DFT results

Task: estimate the PBEsol+DMFT result for Pd₅ZrAs (No. 123).
Answer: largest persistent d-electron local moment in the paramagnet 0.016 μB, largest instantaneous d-electron local moment 0.746 μB and effective mass enhancement 1.025

Q: What does PBEsol+DMFT give for Ti₃S₂Se₄ (No. 156)?
A: The largest persistent d-electron local moment in the paramagnet is 0.077 μB, the largest instantaneous d-electron local moment is 1.475 μB and the effective mass enhancement is 1.096.